{"formula": "wurtzite GaN", "sg": "P6₃mc", "case": "As replacing N, charge +1, spin 1/2, about C1 symmetry, nucleus: Ga with 4 N at 1.96 to 1.97 Å, 3.27 Å from the atom with the most spin", "xc": "r2SCAN on HSE06 geometries", "remark": "the sign means little, as η is near 1", "⁶⁹Ga quadrupole coupling constant [MHz]": -3.73}